Simulation summary

Compound, Space group, Case, Theory, Remark, Ionization potential [eV], lab value
Zn2CdMg2Te5(010), Imm2, thickness t = 6.7 Å, GGA-PBEsol, -, 5.4, -
LaNO4(110), I41/amd, thickness t = 10.0 Å, GGA-PBE, -, 6.1, -
GeCr2SiSe6, R3, "two-dimensional (2D) nanosheet, 1 monolayer", rVV10, -, 5.8, -
InCuPI(11-20), R3m, thickness t = 18.6 Å, GGA-PBEsol, -, 4.7, -
Al2PSb(11-20), R3m, thickness t = 4.1 Å, PW91, -, 5.4, -
GeSiO4, Pmn21, "(010) surface, 8.7 Å film", PBE+D3(BJ), -, 8.4, -
GaInAsSb, P3m1, "(11-20) surface, 4.4 Å film", HSE, -, 5.6, -
t-tellurium(0001), -, thickness t = 6.0 Å, r2SCAN+rVV10, -, 5.5, Te (P3121): ionisation energy = 4.9 eV (photoemission threshold)
GeS (germanium(II) sulfide), -, two-dimensional (2D) nanosheet, GGA-PBE, -, 4.6, -
GaIn5Se6, -, two-dimensional (2D) nanosheet, GGA-PBEsol, doubtful, 6.0, -
CdBrI, -, "two-dimensional (2D) nanosheet, at an in-plane biaxial strain of -0.8%", PBEsol+D3, doubtful, 6.5, -
3R-molybdenum(IV) selenide, R3m, "two-dimensional (2D) nanosheet, 4-layer stack", r2SCAN+rVV10, doubtful, 5.1, -